DFT results

[DFT (r2SCAN)] SrScAg2Ga2 [P-3m1]: energy of formation = -0.47 eV per atom
[hybrid DFT (HSE06)] In2AlAs3 [Cmcm] (remark: doubtful: it includes the strain energy of another functional's geometry): energy of formation = -0.13 eV per atom
[r²SCAN+D3(BJ)] In3Ga2AsSb4 [Imm2]: energy of formation = -0.21 eV per atom
[DFT (PBEsol)] IrPt [I41/amd]: energy of formation = 0.07 eV per atom
[DFT (PBEsol)] Ge5MoRh4 [P4/mmm]: energy of formation = -0.30 eV per atom
[MS-PBEl] Na3SbF6 [R3] (remark: doubtful: it includes the strain energy of another functional's geometry): energy of formation = -2.50 eV per atom
[RPA@r²SCAN] NbRh2Co [P4/mmm] (remark: doubtful: it includes the strain energy of another functional's geometry): energy of formation = -0.37 eV per atom
[vdW-DF3-opt2] Ta2C [I4/mcm] (remark: doubtful: it includes the strain energy of another functional's geometry): energy of formation = -0.19 eV per atom [expt.: Ta2C (P-3m1): formation enthalpy = -47.2 kcal/mol, or -0.682 eV/atom (298 K)]
[DFT (r2SCAN)] Mg4Zn3CdS8 [C2]: energy of formation = -1.28 eV per atom
[DFT (PBEsol)] Ba2Au3In4Ga [P-4m2]: energy of formation = -0.55 eV per atom
[hybrid DFT (HSE06)] PbSn2HgS4 [P2/m] (remark: doubtful: it includes the strain energy of another functional's geometry): energy of formation = -0.28 eV per atom
[DFT (PBEsol)] Co3NiCu2 [P4mm]: energy of formation = 0.07 eV per atom